First-principles data

According to r²SCAN+U, monoclinic GdNiO₂ [C2/m, no. 12] has an electron effective mass of 3.50 electron masses.
According to r²SCAN, monoclinic K₃AgMg₂F₉ [C2/m, no. 12] has an electron effective mass of 19.00 electron masses.
According to r²SCAN, monoclinic ZnIn₈Sn₂ [C2/m, no. 12] has a colour CIELAB (L*) of 95, a colour CIELAB (a*) of 0.00, a colour CIELAB (b*) of -1 and a colour CIELAB (C*) of 1.
According to r²SCAN, orthorhombic Sr₃Sn₄ [Immm, no. 71] has a unscreened plasma energy of free electrons of 3.20 eV, a least unscreened plasma energy over polarisations of 2.29 eV, a lowest plasmon of 11.36 eV, a sunlight absorbed by an opaque piece of 56 %, a daylight through a 10 nm film of 29 % and a width of hyperbolic range of 0.00 eV.